DFT results

amorphous Ga-Zn-O with Ga:Zn = 2:1, O atom (bonded to 2 Ga and 1 Zn; 3.13 Å from the defect) at an O vacancy holding one H (charge +1; as H on metal; the missing O was bonded to 2 Ga and 1 Zn; nearest metals Ga at 1.8 Å, Zn at 2.0 Å, Ga at 2.5 Å, Zn at 3.1 Å and Ga at 3.3 Å); r2SCAN meta-GGA (remark: such values missed their lab check; a learned potential made the glass); nuclear quadrupole coupling constant C_Q of ¹⁷O: 5.28 MHz; η_Q: 0.19
low-density a-InGaZnO₄ (ρ = 5.24 g/cm³), O atom (bonded to 1 In and 2 Ga; 3.22 Å from the defect) at an O vacancy (charge 0; the missing O was bonded to 1 Ga and 3 Zn; nearest metals Ga at 1.6 Å, Zn at 1.7 Å, Zn at 2.5 Å, Zn at 2.6 Å and Zn at 3.7 Å); r2SCAN meta-GGA (remark: such values missed their lab check; a learned potential made the glass); nuclear quadrupole coupling constant C_Q of ¹⁷O: 5.24 MHz; η_Q: 0.40
amorphous Ga-Zn-O with Ga:Zn = 1:2, O atom (bonded to 2 Ga and 1 Zn; 3.09 Å from the defect) at an O vacancy (charge 0; the missing O was bonded to 1 Ga and 2 Zn; nearest metals Zn at 1.4 Å, Ga at 1.5 Å, Zn at 2.2 Å, Ga at 3.2 Å and Ga at 3.5 Å); HSE06 on r²SCAN geometries (remark: such values missed their lab check; a learned potential made the glass); nuclear quadrupole coupling constant C_Q of ¹⁷O: 4.21 MHz
amorphous In-Ga oxide (In:Ga = 1:2), O atom (neighbours Ga at 1.95 Å (which has 5 O), In at 2.10 Å (6 O), In at 2.11 Å (6 O); 3.62 Å from the defect) at an O vacancy (charge 0; the missing O was bonded to 2 In and 1 Ga; nearest metals Ga at 1.6 Å, In at 1.9 Å, In at 2.4 Å, Ga at 3.0 Å and Ga at 3.4 Å); r2SCAN meta-GGA (remark: such values missed their lab check; a learned potential made the glass); nuclear quadrupole coupling constant C_Q of ¹⁷O: 5.17 MHz; η_Q: 0.35
a-In–Ga–Zn–O with cation ratio In:Ga:Zn = 2:1:1, O atom (bonded to 3 In; 3.48 Å from the defect) at an O vacancy (charge 0; the missing O was bonded to 2 In, 1 Ga and 1 Zn; nearest metals Ga at 1.7 Å, In at 2.0 Å, In at 2.2 Å, Zn at 2.2 Å and Zn at 3.1 Å); LAK on r²SCAN geometries (remark: such values missed their lab check; a learned potential made the glass; it may ionize in a larger cell); nuclear quadrupole coupling constant C_Q of ¹⁷O: 3.65 MHz
amorphous In-Ga-Zn oxide (In:Ga:Zn = 2:2:1), O atom (bonded to 1 In and 2 Ga; 3.37 Å from the defect) at interstitial H (charge +1; as a hydroxyl; nearest metals Zn at 2.4 Å, In at 2.6 Å, In at 2.7 Å, Zn at 2.8 Å and Ga at 2.9 Å); r2SCAN meta-GGA (remark: such values missed their lab check; a learned potential made the glass); nuclear quadrupole coupling constant C_Q of ¹⁷O: 5.69 MHz; η_Q: 0.33
a-In–Ga–Zn–O with cation ratio In:Ga:Zn = 4:1:1, O atom (bonded to 1 In, 1 Ga and 1 Zn at 1.84 to 2.12 Å), defect-free, melt-quenched sample 2; r²SCAN with semicore states (remark: such values missed their lab check; a learned potential made the glass); nuclear quadrupole coupling constant C_Q of ¹⁷O: 5.53 MHz
a-In–Ga–Zn–O with cation ratio In:Ga:Zn = 3:1:2, O atom (bonded to 3 In; 3.19 Å from the defect) at interstitial H (charge -1; as H on metal; nearest metals Ga at 1.7 Å, In at 1.9 Å, Zn at 2.2 Å, Ga at 3.0 Å and In at 3.4 Å); HSE06 on r²SCAN geometries (remark: such values missed their lab check; a learned potential made the glass; the structure isn't a minimum in HSE06; usually not the lowest form at this charge); nuclear quadrupole coupling constant C_Q of ¹⁷O: 5.99 MHz
amorphous Ga-Zn-O with Ga:Zn = 5:1, O atom (bonded to 2 Ga and 1 Zn; 3.02 Å from the defect) at interstitial H (charge -1; as a hydroxyl; nearest metals Ga at 2.6 Å, Zn at 2.7 Å, Ga at 3.1 Å, Ga at 3.2 Å and Ga at 3.3 Å); r2SCAN meta-GGA (remark: such values missed their lab check; a learned potential made the glass; metals trap two of the electrons, and in HSE06 such forms are almost never as stable as charge +1; includes a lasting rearrangement of the glass); nuclear quadrupole coupling constant C_Q of ¹⁷O: 4.50 MHz; η_Q: 0.82
amorphous In-Ga-Zn oxide (In:Ga:Zn = 5:1:3), O atom (bonded to 2 In and 1 Zn at 1.94 to 2.10 Å), defect-free, quenched sample 4; HSE06 on r²SCAN geometries (remark: such values missed their lab check; a learned potential made the glass); nuclear quadrupole coupling constant C_Q of ¹⁷O: 4.25 MHz
amorphous In-Zn oxide (In:Zn = 5:1), O atom (bonded to 3 In and 1 Zn at 2.05 to 2.16 Å), defect-free, quenched sample 1; r²SCAN with semicore states (remark: such values missed their lab check; a learned potential made the glass); nuclear quadrupole coupling constant C_Q of ¹⁷O: -1.68 MHz
amorphous In-Ga-O with In:Ga = 3:1, O atom (bonded to 3 In at 2.05 to 2.13 Å), defect-free, melt-quenched sample 3; HSE06 on r²SCAN geometries (remark: such values missed their lab check; a learned potential made the glass); nuclear quadrupole coupling constant C_Q of ¹⁷O: 5.89 MHz